the reaction CH3C(C)CH3* + O* → CH3C(C)CH2* + OH* on Ru(0001) by RPBE//rev-vdW-DF2 (remark: not checked against measurements) -> reaction energy (each species adsorbed separately) 0.63 eV